Simulation summary

P3V (space group Imm2) / DFT (r2SCAN) / elastic modulus c11 206 GPa / elastic modulus c12 36.0 GPa / elastic modulus c13 99.2 GPa / elastic modulus c22 286 GPa / elastic modulus c23 56.2 GPa / elastic modulus c33 331 GPa
CaPd3Pt2 (space group P6/mmm) / DFT (r2SCAN) / atomic volume 18.0 Å3/atom
Ca2Ir5SnSi2 (space group P4/mbm) / DFT (r2SCAN) / spectral reflectance R(λ) at 450 nm 45 % / spectral reflectance R(λ) at 550 nm 59 % / spectral reflectance R(λ) at 633 nm 59 % / spectral reflectance R(λ) at 650 nm 59 %
AlGa8Zn5 (space group I-4) / DFT (r2SCAN) / CIELAB lightness L* 92 / a* (CIELAB colour) 0.00 / b* (CIELAB color) -1 / chroma (C*ab) 1